Simulation summary

crystal & space group & case & functional & remark & result \\
\hline
vitreous SiO$_2$ & - & one Ar atom, closest guest–host pair Ar···O at 2.57 Å, in one cell's bottleneck, bounded by a ring of 7 Si plus 7 O and centred 2.2 Å from the nearest atom of the glass without the guest & rev-vdW-DF2 on r2SCAN+rVV10 geometries & not checked against measurements; a learned potential made the glass & energy barrier for permeation from the gas phase to the highest saddle point on the most favourable path through the glass 1.24 eV; energy barrier for diffusion along the easiest path through the glass (highest point minus lowest-energy site) 1.39 eV \\
H_i near the a-Al$_2$O$_3$/a-SiO$_2$ interface & - & site in a-SiO$_2$ at 3.5 Å from interface no. 2, bound to 1 O in the +1 state and to 2 Al in the -1 state & HSE06 hybrid DFT & one site in one model; a metastable level; not converged with the cell's size; its depth differs with its charge; this method missed its lab check & E(+1/0) − E$_V$, with E$_V$ of amorphous Al$_2$O$_3$ 5.11 eV; E$_{CBM}$(a-Al$_2$O$_3$) − ε(+1/0) 0.33 eV; E(+1/0) − E$_V$, with E$_V$ of amorphous SiO$_2$ 5.60 eV; E$_{CBM}$(a-SiO$_2$) − ε(+1/0) 1.88 eV \\
near-interface oxygen vacancy in a-Al$_2$O$_3$/a-InGaZnO$_4$ & - & at a depth of 3.1 Å in amorphous Al$_2$O$_3$ from interface 2, 3-fold coordinated by Al & HSE06 hybrid DFT & one site in one model; one charge is only metastable; not converged with the cell's size; a lower structure may be missing; this method missed its lab check; includes rebonding & ΔQ (+2/0) 19.8 amu^½ Å \\
gaseous xenon difluoride (XeF2) & - & F atom (bonded to Xe; one of 2 alike), single molecule in vacuum & r2SCAN+rVV10 & - & bonded F–Xe distance 1.99 Å \\
H-capped Si(111) with H bonded 1:1 to the top-layer Si atoms & - & surface Si atom (bonded to 3 Si, and to C of the adsorbate; 0.1 Å above the adsorbate-free surface's top heavy atom) beside reacted C2H4 (turned into C2H5 (with H from the slab, on Si)), surface concentration Γ = 0.87 nm⁻² & r2SCAN+rVV10 & other products may be lower & smallest bond length d(Si–Si) 2.35 Å; maximum Si–Si bond length 2.36 Å; interatomic distance of the Si-C bond (substrate to adsorbate) 1.90 Å \\
transition structure for RhH$_2$(OH)(CO)$_3$ formation from RhH(CO)$_3$ and H$_2$O by gas-phase oxidative addition & - & singlet reaction channel & ωB97X-D3(BJ) & - & r_O–H (breaking bond) 1.49 Å; Mayer bond order of the breaking O–H bond 0.29; r(Rh–O) for the bond being formed 2.11 Å; Mayer bond order of the incipient Rh···O bond 0.59; r(Rh–H) for the bond being formed 1.59 Å; Mayer bond order of the incipient Rh···H bond 0.64 \\
O$_2$* on hexagonal La$_2$O$_3$(0001) hydroxylated to 10.0 OH per nm² & - & adsorbed as the whole molecule, 0.83 per square nanometre & rev-vdW-DF2//r2SCAN+rVV10 & not checked against measurements; one of several forms of this termination; the surface is metastable, as it has a lower form & ΔE$_{ads}$ (negative means binding) -0.19 eV \\
bare (0001) face of ruthenium & - & reaction HfCp(NMe2)3 → C11H22HfN3* + H* (by C-H scission; HfCp(NMe2)3 = (cyclopentadienyl)tris(dimethylamido)hafnium) at a full inhibitor layer of 1,3-dimethylimidazol-2-ylidene (bound by IMe → C5H7N2* + ½ H2; 3.8 per nm²), in-plane cell area 1.57 nm², pressure of the gas 10 Pa & transition-state theory on optB88-vdW//r2SCAN+rVV10 & not checked against measurements; from a constrained structure, not a true saddle; the final products' energy is unknown; with estimated vibrations & log10 of the site-normalised net rate (s⁻¹) at 150 °C, parallel reactions not considered -43.6; log10 of the site-normalised net rate (s⁻¹) at 250 °C, parallel reactions not considered -36.6; log10 of the site-normalised net rate (s⁻¹) at 350 °C, parallel reactions not considered -31.8 \\
reaction Zn(C2H5)(acac)* → Zn(acac)* + C2H5* on Ni(111) & - & acac: acetylacetonate & harmonic transition-state theory on optB88-vdW//rev-vdW-DF2 & the same calculation in rev-vdW-DF2 missed its lab check on barriers; no saddle, as the path falls straight to the products & log10(k$_1$/s⁻¹), forward step, T = 200 °C 7.9; log10(k$_1$/s⁻¹), forward step, T = 300 °C 8.6; log10(k$_1$/s⁻¹), forward step, T = 400 °C 9.1; log10 of the reverse rate constant in s⁻¹ at 300 °C, per site at unit coverages 6.5; base-10 logarithm of the reactive sticking coefficient at 300 °C 0.0 \\
P substituting for one Cu atom at a depth of 4.1 Å in Cu(111) & - & - & RPBE on rescaled rev-vdW-DF2 geometries & the same calculation in rev-vdW-DF2 missed its lab check on pure metals & P-on-Cu defect formation energy E$_f$ (chemical potentials: gas-phase PH$_3$ − 3/2 H$_2$ for P, elemental solid for Cu) 0.33 eV \\
isolated neutral S–Cs atom pair & - & state: lowest found, energy reference: free atoms & scalar-relativistic MP2 & not checked against measurements & interaction potential at an internuclear distance of 1.5 Å 23.89 eV; interaction potential at an internuclear distance of 1.6 Å 15.72 eV; interaction potential at an internuclear distance of 1.8 Å 6.385 eV; interaction potential at an internuclear distance of 2 Å 1.750 eV; interaction potential at an internuclear distance of 2.2 Å -0.603 eV; interaction potential at an internuclear distance of 2.4 Å -1.799 eV \\
Ge–Si bond cleavage in GeF$_3$-SiH$_3$ (a cluster model of SiGe) by HF in aqueous solution & - & 3 extra explicit H2O, [etchant] = 1 M, associative pathway & ωB97M-V/C-PCM//B3LYP-D4 & this method missed its lab check & ΔG(separated reactants → reactant complex) at 25 °C 12.6 kJ/mol; activation free energy ΔG‡ from the isolated reactants to TS1 at 25 °C (H transfer with formation of the Ge-F bond) 17.3 kJ/mol; ΔG of the adduct intermediate with respect to the separate reactants at 25 °C 16.2 kJ/mol; Gibbs energy of the second transition state relative to the separated reactants (Ge-O forms, Ge-Si breaks and H transfer, 25 °C) 188.9 kJ/mol; free energy of the product complex with respect to the isolated reactants at 25 °C -14.8 kJ/mol \\
cubic Au$_3$Cd & No. 221 & DFT-r2SCAN optimised crystal structure & r2SCAN+SOC & - & ρ₀ × λ, isotropic constant electron mean free path 9.06 ×10⁻¹⁶ Ω m² \\
amorphous Si3N4 with 4.3 NH2 and 4.3 NH per nm² & - & reaction Mo(C6H6)2 → Mo(C6H6)* + C6H6 at a full inhibitor layer of acetic acid (bound by AcOH + NH2* → C2H3O2* + NH3; 4.3 per nm²), 1.16 nm² cell, gas at 10 Pa & transition-state theory on r2SCAN+rVV10 & not checked against measurements; a structure isn't fully relaxed; from a constrained structure, not a true saddle; its edge-sharing tetrahedra may be unusually reactive; one patch of a glass that a learned potential made; the slab has a lower form; the true top may be higher; with estimated vibrations & log10 of the site-normalised net rate (s⁻¹) at 150 °C, parallel reactions not considered -11.8; log10 of the site-normalised net rate (s⁻¹) at 250 °C, parallel reactions not considered -8.9; log10 of the site-normalised net rate (s⁻¹) at 350 °C, parallel reactions not considered -7.0 \\
the Σ3 (55-1)/(117)[1-10] asymmetric tilt grain boundary in CsCl-type NiAl & - & - & LAK + Landauer transport & the same calculation in r2SCAN missed its lab check on pure metals' clean boundaries; a lower structure may exist & area-normalized resistance 0.744 fΩ m²; electron reflection coefficient R (mean), (55$\bar{1}$) side incidence 44.5 %; electron reflection coefficient R (mean), (117) side incidence 41.3 %; Landauer conductance per unit cross-sectional area 0.5767 ×10¹⁵ S/m² \\
Au & Fm-3m & free-standing 0.62 nm thick (100) film, 3 atomic layers, 300 K, current along [001] & r2SCAN meta-GGA & not checked against measurements & ballistic conductance per unit width at E − E$_F$ = -0.2 eV 7.44 G₀/nm; ballistic conductance per unit width at E − E$_F$ = -0.1 eV 7.62 G₀/nm; ballistic conductance per unit width at E − E$_F$ = +0.1 eV 7.84 G₀/nm; ballistic conductance per unit width at E − E$_F$ = +0.2 eV 8.07 G₀/nm \\
amorphous In-Ga-Zn oxide (In:Ga:Zn = 5:1:3) & - & O atom (neighbours Zn at 2.11 Å (which has 4 O), In at 2.12 Å (5 O), Zn at 2.20 Å (5 O), In at 2.32 Å (5 O); 2.54 Å from the defect) at an O vacancy (charge +2; the missing O was bonded to 3 In; nearest metals In at 2.3 Å, In at 2.6 Å, In at 2.6 Å, Zn at 2.9 Å and In at 2.9 Å) & LAK on r2SCAN geometries & such values missed their lab check; a learned potential made the glass & C_Q(¹⁷O) -1.64 MHz; asymmetry parameter of the nuclear quadrupole interaction 0.22 \\
Al-terminated CsCl-type RuAl(100) roughened by 0.5 monolayer of its own atoms on random lattice sites & - & mean of 2 samples, 142 Å² surface cell & LAK + Boltzmann transport & the same calculation in r2SCAN missed its lab check on pure metals; a wider cell would probably scatter more & fraction of drift momentum lost in surface scattering, 1 - p (0 if specular) 0.442; one surface's contribution to (ρ − ρ$_0$)d in a thick film 3.63 μΩ cm nm \\
the reaction cyclo[C(CH2CH3)(SiH2)CHCHCHCH]* → (EtCp)* + SiH2* on Ru/Si-terminated CsCl-type RuSi(110) & - & - & r2SCAN+rVV10//rev-vdW-DF2 & the same calculation in rev-vdW-DF2 missed its lab check & intrinsic activation energy of the surface step, from the adsorbed reactant 1.05 eV \\
amorphous-phase InGaZnO$_4$ & - & Zn atom (bonded to 5 O at 1.93 to 2.25 Å), defect-free quenched configuration #1 & LAK on r2SCAN geometries & such values missed their lab check; a learned potential made the glass & ⁶⁷Zn quadrupolar coupling constant C_Q -20.3 MHz \\
SiH$_3$(NiPr$_2$)/C54-TiSi$_2$(001), clean surface & - & adsorbed as the whole molecule, 0.64 per square nanometre & optB88-vdW & the thin slab distorts; the surface is metastable, as it has a lower form; a bond of the surface opens & d$_{min}$(Si_ads-Ti_surf) 2.63 Å \\
O vacancy with added 2 H near the interface of HfO2/SiO2 on Si0.75Ge0.25(001) strained to Si & - & at a depth of 0.1 Å in a-SiO$_2$ from interface 1, its boundary with the upper Si$_{0.75}$Ge$_{0.25}$(001) surface & HISS & one site in one model; not checked against measurements & ΔE(passivation) with H$_2$ molecules as the source or sink of atoms, for ε$_F$ at midgap in Si$_{0.75}$Ge$_{0.25}$ (negative values exothermic) -0.28 eV \\
VH⁺ formation from gas-phase V(O)H (e⁻ + V(O)H → VH⁺ + O + 2e⁻) & - & - & ωB97M-V//ωB97X-D3(BJ) & not checked against measurements; unsure, as CCSD(T) disagrees & 0 K thermochemical limit for the reaction 13.10 eV \\
the gas-phase abstraction TiCpCl3 + SiH3 → TiCpCl2 + SiH3Cl & - & - & r2SCAN-D4//ωB97X-D3(BJ) & the same calculation in ωB97M-V missed its lab check on activation energies & activation enthalpy ΔH‡ at 298 K for the doublet pathway from isolated reactants -10.1 kJ/mol \\
gaseous IrCp(CO)(PMe3) & - & name: carbonyl(cyclopentadienyl)(trimethylphosphine)iridium & ωB97M-V without VV10//ωB97X-D3(BJ) & not checked against measurements & isotropic static electronic polarizability 24.7 Å³ \\
4H-SiC & - & Tc substitutional on Si, Si(k) site, total magnetization 2 μ_B (q = +1) and 1 μ_B (q = 0) & r2SCAN meta-GGA & such values missed their lab check & E(q = +1, R$_{eq}$ of q = 0) − E(q = +1, R$_{eq}$ of q = +1) 0.25 eV; Huang–Rhys factor in charge state +1, starting from the geometry of charge state 0 4.2; effective vibrational energy ħΩ of the charge +1 state along the +1/0 configuration coordinate 45 meV; E(q = 0, R$_{eq}$ of q = +1) − E(q = 0, R$_{eq}$ of q = 0) 0.23 eV; Huang–Rhys factor in charge state 0, starting from the geometry of charge state +1 4.0; effective vibrational energy ħΩ of the charge 0 state along the +1/0 configuration coordinate 43 meV \\
bare W(110) & - & reaction HfCl4 → HfCl3* + Cl* at a full inhibitor layer of bis(dimethylamino)dimethylsilane (bound by SiMe2(NMe2)2 → SiC4H12N* + C2H6N*; 1.3 per nm²), 1.48 nm² cell, gas at 10 Pa & transition-state theory on r2SCAN+rVV10 & not checked against measurements; from a constrained structure, not a true saddle; the inhibitors move aside, over an unknown barrier; the product can fall back, so it assumes a further step that takes 1 s; the top may be a constrained point on the way into the layer; with estimated vibrations & log10 of the site-normalised net rate (s⁻¹) at 150 °C, parallel reactions not considered 0.6; log10 of the site-normalised net rate (s⁻¹) at 250 °C, parallel reactions not considered -2.1; log10 of the site-normalised net rate (s⁻¹) at 350 °C, parallel reactions not considered -4.0 \\
amorphous In-Zn mixed oxide with a molar In-to-Zn ratio of 1:3 & - & In atom (bonded to 6 O at 2.09 to 2.40 Å), defect-free quenched configuration #1 & r2SCAN meta-GGA & such values missed their lab check, which had only other elements; a learned potential made the glass & ¹¹⁵In nuclear quadrupole coupling constant (C_Q) 285 MHz; asymmetry parameter of the nuclear quadrupole interaction 0.32 \\
3C-GaP & - & P antisite on the Ga site, ground-state structure at each charge state q & HSE06 hybrid DFT & not checked against measurements & change in defect formation energy at -1.5% volumetric strain under hydrostatic deformation, charge state +1, Fermi level at the VBM -1 meV; change in defect formation energy at +1.5% volumetric strain under hydrostatic deformation, charge state +1, Fermi level at the VBM -2 meV; strain-induced change in formation energy of the defect in charge state +1 with the Fermi level at the valence band maximum, most favourable orientation, (001) biaxial strain of -2% 52 meV; strain-induced change in formation energy of the defect in charge state +1 with the Fermi level at the valence band maximum, most favourable orientation, (001) biaxial strain of +2% 111 meV; formation energy at -1% strain under [110] uniaxial stress relative to the unstrained crystal, charge state +1, energetically most favourable orientation, Fermi level at the valence band maximum 28 meV; formation energy at +1% strain under [110] uniaxial stress relative to the unstrained crystal, charge state +1, energetically most favourable orientation, Fermi level at the valence band maximum -4 meV \\
amorphous In-Ga-Zn-O (In:Ga:Zn = 4:2:3) & - & H atom (neighbours Ga at 1.72 Å (which has 3 O), In at 2.09 Å (4 O), In at 2.18 Å (5 O); nearest O at 2.45 and 2.48 Å; H at 2.08 Å) at an O vacancy holding two H (charge 0; as two H on metals; the missing O was bonded to 2 In and 2 Ga; nearest metals Ga at 1.7 Å, Ga at 2.2 Å, In at 2.4 Å, In at 2.4 Å and Zn at 3.6 Å) & LAK on r2SCAN geometries & such values missed their lab check, which had only other elements; a learned potential made the glass & ²H quadrupole coupling constant C_Q 0.054 MHz; asymmetry parameter of the nuclear quadrupole interaction 0.46 \\
the aqueous cleavage of the Ge-O bond of Ge(OGeH3)(OH)2-OGeH3 (a cluster model of GeO2) by F⁻ & - & 3 further explicit waters, etchant at 1 mol/L, associative path & LC-ωPBE-D3(BJ)/SMD//B3LYP-D4 & this method missed its lab check & ΔG‡(25 °C, largest rise from reactants or any earlier minimum) 77.6 kJ/mol; log10 of the Eyring rate constant per bond (s⁻¹) at 25 °C and 1 M etchant -0.8 \\
*SiCl$_4$ → *SiCl$_3$ + *Cl over Mo(111) & - & - & optB88-vdW//rev-vdW-DF2 & the same calculation in rev-vdW-DF2 missed its lab check; it probably has a faster way to split; no saddle, as the path falls straight to the products; a reactant or product has no intact minimum; further bonds break past the saddle & E$_{max}$(proposed path) − E(gas-phase reactant) -2.87 eV \\